Computed values

HCl adsorbed on Mo(321) with an Cl precoverage of 9.0 nm⁻², 1.11 nm² surface supercell | rev-vdW-DF2 | net Bader charge of the adsorbate -0.02 e | ΔΦ_ads 0.23 eV | highest harmonic vibrational frequency of the adsorbate 2717 cm⁻¹
Rh(211) with adsorbed CFCO | rev-vdW-DF2 | net Bader charge of the adsorbate -0.66 e | adsorption-induced work function change at a coverage of one adsorbate per 1.07 nm² 0.34 eV | highest harmonic vibrational frequency of the adsorbate 1304 cm⁻¹
C2 adsorbed on Ru(10-15) precovered with 14.8 O per nm², 1.35 nm² cell | rev-vdW-DF2 (remark: the layer rearranges into a higher form than its reference, and a lower one may exist; the search may have missed a lower arrangement of the layer) | net Bader charge of the adsorbate -0.70 e | ΔΦ_ads 0.01 eV | highest harmonic vibrational frequency of the adsorbate 1413 cm⁻¹
WF6 adsorbed on α-cristobalite SiO2(101) with 4.9 Si-CH3 per nm², coverage 0.61 per nm², intact | r2SCAN+rVV10 (remark: at best metastable, as a reacted form is lower in r2SCAN+rVV10) | net Bader charge of the adsorbate -0.03 e | vacuum-level change caused by the adsorbate 0.05 eV
IrF adsorbed on Ir(211) with an H precoverage of 5.5 nm⁻², 1.09 nm² surface supercell | rev-vdW-DF2 | net Bader charge of the adsorbate -0.13 e | ΔΦ_ads 0.30 eV | highest harmonic vibrational frequency of the adsorbate 596 cm⁻¹
ZrCl4 on an a-Al2O3 surface with an OH density of 7.2 nm⁻², molecular adsorbate, areal density 0.90 nm⁻² | r2SCAN+rVV10 (remark: one small patch, and a learned potential made the glass; the surface is metastable, as it has a lower form; a bond of the surface opens) | net Bader charge of the adsorbate -0.19 e | vacuum-level change caused by the adsorbate 1.40 eV